* HfCrCo4 intermetallic [#216]: DFT-r2SCAN D_calc 9.96 g/cc
* SrCa11 [P6/mmm]: DFT-r2SCAN D_calc 1.64 g/cc
* YSeS [#71]: DFT-r2SCAN D_calc 4.61 g/cc
* Ba4ZnTiTa2O12 [#141]: DFT-r2SCAN D_calc 7.50 g/cc
* Ca2IrGa7 [P-4m2]: DFT-r2SCAN D_calc 6.69 g/cc
* LaCo4Si [Cmmm]: DFT-r2SCAN D_calc 7.56 g/cc
* BiGe5Te4 [I4/mmm]: r2SCAN+rVV10 D_calc 6.90 g/cc
* LiTaO3 [C2/m]: DFT-r2SCAN D_calc 6.54 g/cc; vs experimental value: LiTaO3 (R3c): density 7450 kg/m³ (single crystal, trigonal 3m)
* Sc2MnGa3 intermetallic [#69]: DFT-r2SCAN D_calc 5.59 g/cc
* BaCaNb4O12 [P4/mmm]: DFT-r2SCAN D_calc 4.94 g/cc
* BaCu5Al2 intermetallic [#71]: DFT-r2SCAN D_calc 6.06 g/cc
* barium magnesium gallium germanide (Ba2Mg4GaGe3) [#115]: DFT-r2SCAN D_calc 4.38 g/cc
* LaHg3 intermetallic [#194]: DFT-r2SCAN D_calc 11.8 g/cc; vs experimental value: density 12.3 g/cm³ (Ni3Sn type, hexagonal, X-ray density, calculated from measured cell)
* Sr2Ni3IrSb4 [P-4m2]: DFT-r2SCAN D_calc 8.15 g/cc
* K3UO2F5 [#88]: DFT-r2SCAN D_calc 4.26 g/cc; vs experimental value: density 4.263 g/cm³ (tetragonal, single crystal, given as specific gravity)
* C12H8Br2N4Ni [#43]: r2SCAN+rVV10 D_calc 2.16 g/cc
* Sb3Te2S2 [#12]: r2SCAN+rVV10 D_calc 5.52 g/cc
* CaBi2(O2)(PO4)2 [#43]: DFT-r2SCAN D_calc 5.25 g/cc
* BaPdAuGa2 intermetallic [#129]: DFT-r2SCAN D_calc 8.74 g/cc
* lithium rhodium fluoride (Li2RhF6) [#136]: DFT-r2SCAN D_calc 3.99 g/cc
* C3H7CdCl2NO2 [#33]: r2SCAN+rVV10 D_calc 2.67 g/cc
* La2Pt4AuAs3 [P-4m2]: DFT-r2SCAN D_calc 12.2 g/cc
* Zn2Ga7Al2 intermetallic [#12]: DFT-r2SCAN D_calc 5.71 g/cc
* barium titanium molybdenum oxide (Ba5Ti4MoO15) [#65]: r2SCAN+U D_calc 6.24 g/cc
* barium strontium cobalt oxide (BaSrCo2O6) [#187]: r2SCAN+U D_calc 5.77 g/cc
* Mg5InGa2 intermetallic [#44]: DFT-r2SCAN D_calc 3.80 g/cc
* bismuth iron oxide (Bi2Fe2O7) [#227]: r2SCAN+U D_calc 7.91 g/cc
* Sr2Ag4Al3 intermetallic [#69]: DFT-r2SCAN (remark: elastically unstable) D_calc 5.89 g/cc
* K7PbBi2B15O30 [#155]: DFT-r2SCAN D_calc 3.24 g/cc
* K3TlF4 [Amm2]: DFT-r2SCAN D_calc 4.21 g/cc
* Ga2SbS4 [I4/m]: r2SCAN+rVV10 D_calc 3.96 g/cc
* Ag2InAsTe4 [I-4]: r2SCAN+rVV10 (remark: elastically unstable) D_calc 5.70 g/cc